DFT results

Hf2AsSe2 [#166] by r2SCAN+rVV10 => EFG Vzz (Hf) -2.38 ×10²¹ V/m², EFG asymmetry parameter η at the Hf site 0.00, Hf quadrupolar coupling constant CQ (absolute value) 194 MHz, frequency of the uppermost Hf NQR line 41.5 MHz, EFG Vzz (As) -2.27 ×10²¹ V/m², EFG asymmetry parameter η at the As site 0.00
strontium gold bismuth antimonide (Sr4AuBi2Sb2) [#12] by r2SCAN+rVV10 => EFG Vzz (Sr) 3.37 ×10²¹ V/m², EFG asymmetry parameter η at the Sr site 0.69, Sr quadrupolar coupling constant CQ (absolute value) 24.8 MHz, frequency of the uppermost Sr NQR line 3.97 MHz, EFG Vzz (Bi) 82.8 ×10²¹ V/m², EFG asymmetry parameter η at the Bi site 0.98
SrPt3In3 [Pmmn] by r²SCAN => EFG Vzz (Sr) 1.05 ×10²¹ V/m², EFG asymmetry parameter η at the Sr site 0.21, Sr quadrupolar coupling constant CQ (absolute value) 7.76 MHz, frequency of the uppermost Sr NQR line 1.29 MHz
barium manganese titanium oxide (Ba2MnTiO6) [#225] by r2SCAN+U => EFG Vzz (Ba) 0.00 ×10²¹ V/m², EFG Vzz (Mn) 0.062 ×10²¹ V/m², EFG asymmetry parameter η at the Mn site 0.00, Mn quadrupolar coupling constant CQ (absolute value) 0.497 MHz, frequency of the uppermost Mn NQR line 0.149 MHz, EFG Vzz (Ti) 0.009 ×10²¹ V/m²
C15 Bi2Rb by r2SCAN+rVV10 => EFG Vzz (Rb) 0.00 ×10²¹ V/m², EFG Vzz (Bi) 53.3 ×10²¹ V/m², EFG asymmetry parameter η at the Bi site 0.00, Bi quadrupolar coupling constant CQ (absolute value) 544 MHz, frequency of the uppermost Bi NQR line 90.7 MHz
cobalt scandium oxide (Co2Sc2O7) [#88] by r2SCAN+U => EFG Vzz (Co) 13.7 ×10²¹ V/m², EFG asymmetry parameter η at the Co site 0.97, Co quadrupolar coupling constant CQ (absolute value) 139 MHz, frequency of the uppermost Co NQR line 26.9 MHz, EFG Vzz (Sc) -5.11 ×10²¹ V/m², EFG asymmetry parameter η at the Sc site 0.24
ordered Sc0.25Al0.75N [#8] by r²SCAN => EFG Vzz (Sc) -2.33 ×10²¹ V/m², EFG asymmetry parameter η at the Sc site 0.87, Sc quadrupolar coupling constant CQ (absolute value) 12.4 MHz, frequency of the uppermost Sc NQR line 2.44 MHz
gallium titanium selenide (GaTi4Se8) [#166] by r²SCAN => EFG Vzz (Ga) -0.73 ×10²¹ V/m², EFG asymmetry parameter η at the Ga site 0.00, Ga quadrupolar coupling constant CQ (absolute value) 3.02 MHz, frequency of the uppermost Ga NQR line 1.51 MHz
CaLaPtAg [Amm2] by r²SCAN => EFG Vzz (Ca) 1.01 ×10²¹ V/m², EFG asymmetry parameter η at the Ca site 0.38, Ca quadrupolar coupling constant CQ (absolute value) 0.992 MHz, frequency of the uppermost Ca NQR line 0.209 MHz, EFG Vzz (La) 4.41 ×10²¹ V/m², EFG asymmetry parameter η at the La site 0.42
strontium magnesium bismuth phosphide (Sr2MgBiP) [#36] by r2SCAN+rVV10 => EFG Vzz (Mg) 0.92 ×10²¹ V/m², EFG asymmetry parameter η at the Mg site 0.12, Mg quadrupolar coupling constant CQ (absolute value) 4.45 MHz, frequency of the uppermost Mg NQR line 1.33 MHz, EFG Vzz (Bi) 18.9 ×10²¹ V/m², EFG asymmetry parameter η at the Bi site 0.85
GaCuGeTe4 [#82] by r2SCAN+rVV10 => EFG Vzz (Cu) 0.69 ×10²¹ V/m², EFG asymmetry parameter η at the Cu site 0.00, Cu quadrupolar coupling constant CQ (absolute value) 3.67 MHz, frequency of the uppermost Cu NQR line 1.84 MHz, EFG Vzz (Ga) 0.46 ×10²¹ V/m², EFG asymmetry parameter η at the Ga site 0.00
TiFe14Ga [Cmmm] by r²SCAN => EFG Vzz (Ti) 2.89 ×10²¹ V/m², EFG asymmetry parameter η at the Ti site 0.22, Ti quadrupolar coupling constant CQ (absolute value) 17.3 MHz, frequency of the uppermost Ti NQR line 3.68 MHz, EFG Vzz (Ga) 1.72 ×10²¹ V/m², EFG asymmetry parameter η at the Ga site 0.70